DFT results

Q: What does PBEsol on rescaled r2SCAN geometries give for cleavage through a sheet of Si on N sites in the (100) plane of TiN (Fm-3m) (2.79 Si per nm² or 1 per 4 primitive cells of the plane, neutral cell, cut between atomic planes 2.12 Å apart, with Ti and N outermost on both sides) (remark: not checked against measurements)?
A: The E<sub>seg</sub> per Si atom (bulk → relaxed cleavage surface, negative values weaken cohesion) is -3.99 eV, the relative change in relaxed W<sub>sep</sub> vs. the pure crystal is -60.8 % and the relaxed cleavage energy (sum over both faces) is 1.168 J/m2.